- TaMoS3Se in #164, neutral Se vacancy (VSe), 36-atom supercell: r2SCAN+rVV10 electronic density of states near the Fermi level (within about 0.4 eV) 0.276 states/eV per atom
- Ta10W8CoRu in I4/mmm: r2SCAN+rVV10 electronic density of states near the Fermi level (within about 0.4 eV) 0.621 states/eV per atom, mixing enthalpy with respect to P4/mmm Ta5W4Ru and P4/mmm Ta5W4Co 7.816 meV per atom
- InTe in Fm-3m, Sn substituting for In, 1 in 16: DFT-r2SCAN electronic density of states near the Fermi level (within about 0.4 eV) 0.430 states/eV per atom
- Zr5Ga4 in P63/mcm, Pb substituting for Ga (8-fold site), 1 in 16: DFT-r2SCAN electronic density of states near the Fermi level (within about 0.4 eV) 0.870 states/eV per atom
- KOsOCl4, K-site Cs (CsK) in a sheet, 1/4 substitution: DFT-PBEsol electronic density of states near the Fermi level (within about 0.4 eV) 0.602 states/eV per atom, electron spin polarization in an energy window around E_F -19.52 %, maximum site-projected spin moment 0.275 Bohr magnetons
- BaMg2Ge2 in I4/mmm, Sn substituting for Mg, 1 in 10: DFT (LDA) electronic density of states near the Fermi level (within about 0.4 eV) 0.406 states/eV per atom
- TaVGe in #189: LDA (VWN) electronic density of states near the Fermi level (within about 0.4 eV) 0.854 states/eV per atom, electron spin polarization in an energy window around E_F -8.65 %, maximum site-projected spin moment 0.736 Bohr magnetons
- La2AgAl7 in #99, Al-site Ga (GaAl) (site 4 of 5), 1/28 substitution: DFT-PBEsol electronic density of states near the Fermi level (within about 0.4 eV) 0.390 states/eV per atom
- HfCoNi4 in #216, Ni-site Au (AuNi), 1/16 substitution: DFT-HSE06 electronic density of states near the Fermi level (within about 0.4 eV) 0.398 states/eV per atom, electron spin polarization in an energy window around E_F -21.90 %, total magnetic moment per cell 12.02 Bohr magnetons, maximum site-projected spin moment 1.941 Bohr magnetons
- UIn3 in #221, In-site Ga (GaIn), 1/24 substitution: DFT-HSE06 electronic density of states near the Fermi level (within about 0.4 eV) 0.331 states/eV per atom, total magnetic moment per cell 0.000 Bohr magnetons
- Ca2Pd2Cu in #71, neutral Pd-on-Cu antisite defect (PdCu), 30-atom supercell: DFT-r2SCAN electronic density of states near the Fermi level (within about 0.4 eV) 0.347 states/eV per atom
- Rb2WClBr5 in #107: optB88-vdW electronic density of states near the Fermi level (within about 0.4 eV) 0.817 states/eV per atom